## FrNa2P (space group Pmmn), (100) surface, 9.9 Å film
HSE12s results
calculated band gap: 0.52 eV

## CsS₂Sc (space group R3̄m), Scᵢ⁰ center, supercell size: 28 atoms, reference: pure elements
PET-OMat-S (machine-learned potential) results
E_f: 1.69 eV

## InIr₂Sc₄ (space group R3̄m), Pd(Ir) center, 1 of 8 replaced
BEEF-vdW results
remark: doubtful: it includes the strain energy of another functional's geometry
substitution energy: 0.44 eV

## AsGe₂Ni₉ (space group P4/mmm)
r2SCAN-L results
remark: doubtful: the average over energy may be far from the value at the Fermi level itself, and can even change the other way
D(E) averaged from about 0.4 eV below to about 0.4 eV above EF: 0.674 states/eV per atom

## AlTe₄Zn₂ (space group P4̄2m), Mn(Zn) center, 1 of 8 replaced
DFT-HSE06 results
remark: doubtful: it includes the strain energy of another functional's geometry
substitution energy: -0.43 eV

## O1-NiO2 (space group P-3m1)
HSE06+D3(BJ) results
calculated widest band gap in the vicinity of the Fermi level: 2.441 eV
calculated E_LUMO − E_HOMO: 2.441 eV

## MnPdTe₄ (space group P2/m)
PET-OMat-S (machine-learned potential) results
V/N: 25.6 Å^3/atom

## Al₈ScV₄ (space group I4/mmm), Zn(Al) center (10-fold site), 1 of 16 replaced
DFT (LDA) results
remark: doubtful: it includes the strain energy of another functional's geometry
substitution energy: 0.67 eV